Formula, Space group, Case, Theory, Remark, Result
tetragonal Y2BiO2, "I4/mmm, No. 139", +3% [100] uniaxial strain, r2SCAN, "doubtful: the k-mesh, or the interpolation on it, may be too coarse", ρ 6.829 g/cc; shortest Y–neighbor distance in the first coordination shell 2.209 Å; mean transverse strain ε_trans -1.038 %
cubic ZrMoZn4, "F-43m, No. 216", (111) in-plane biaxial strain of -0.5%, PBEsol+DMFT, -, largest local d moment surviving at long times in the paramagnet 0.220 Bohr magnetons; maximum equal-time d-shell moment 1.792 Bohr magnetons; quasiparticle mass enhancement 1.125
hexagonal ScZrN, "P-6m2, No. 187", (11-20) in-plane biaxial strain of -0.75%, r2SCAN, without LO-TO splitting, highest-frequency Γ mode without LO–TO splitting 549 cm-1
trigonal BaRaPd2O6, "P3m1, No. 156", -, PBEsol, -, C33 190.7 GPa; C44 13.00 GPa; Poisson's ratio (Voigt–Reuss–Hill average) 0.317; polycrystalline longitudinal elastic wave velocity vl 3.805 km s⁻¹; transverse elastic wave velocity in the polycrystal 1.969 km s⁻¹; Debye temperature derived from elastic moduli 265.0 K
CsOsF6, R-3, -, SevenNet-0 (machine-learned potential), -, ΔHf -2.1 eV/atom
monoclinic AlGa2P2Sb, "Cm, No. 8", -, r2SCAN, -, shortest Sb–neighbor distance in the first coordination shell 2.588 Å; distance from Sb to its farthest first-shell neighbor 2.653 Å
HfZrNbN3, P63mc, -, WC, -, calculated energy gap 0.0 eV
HfPd2Al, P63/mmc, -, PBEsol, -, ΔHf -0.8 eV/atom
monoclinic InB3As4, "Cm, No. 8", -, HISS, -, volume 17 Å3/atom
trigonal ScHfSbO6, "P312, No. 149", -, HSE06, -, calculated energy gap 4.8 eV
hexagonal LiMgSb, "P6_3mc, No. 186", -, PBEsol, -, compression modulus 34 GPa
In8SnPb, C2/m, "-2.4% biaxial strain in the (010) plane, other dimensions held", HSE06, -, density of states within about 0.2 eV of the Fermi energy 0.388 states/eV per atom; strain energy 9.297 meV atom⁻¹; average in-plane stress (tensile positive) -2.398 GPa
TaSn2, I4/mcm, -, r2SCAN, -, a-axis length 6.943 Å; unit-cell edge length c 5.547 Å; ρ 10.39 g/cc; average nearest-neighbor distance 2.897 Å; mean Sn–neighbor distance (15 nearest neighbors) 3.367 Å
orthorhombic Be4Te3Se, "Amm2, No. 38", (010) in-plane biaxial strain of +1%, HSE06, -, volume 22 Å3/atom
orthorhombic Cu3SbS2Te2, "Cmm2, No. 35", lattice parameters set to Cu3VS2Te2 values, r2SCAN, without LO-TO splitting, highest-frequency Γ mode without LO–TO splitting 296 cm-1
rhombohedral Na4SrAs2, "R-3m, No. 166", -, PBEsol, -, compression modulus 29 GPa